Calculated properties

TiCl4 on pristine cubic (bixbyite) In2O3(111), intact molecule, surface coverage 0.56 nm^-2 | r²SCAN+rVV10 (remark: partly dissociated, with a bond stretched by over 18%; at best metastable, as a reacted form is lower in r2SCAN+rVV10; a bond of the surface opens) | d_min(Cl_ads-In_surf) 2.64 Å | d_min(Ti_ads-O_surf) 1.75 Å | maximum adsorption-induced Ti–Cl bond length change 0.580 Å
clean amorphous InGaZnO4 with adsorbed GaCl3, intact molecule, surface coverage 0.86 nm^-2 | r²SCAN+rVV10 (remark: partly dissociated, with a bond stretched by over 18%; one small patch, and a learned potential made the glass) | d_min(Cl_ads-In_surf) 2.61 Å | d_min(Cl_ads-Zn_surf) 2.23 Å | d_min(Ga_ads-O_surf) 1.91 Å | maximum adsorption-induced Ga–Cl bond length change 0.422 Å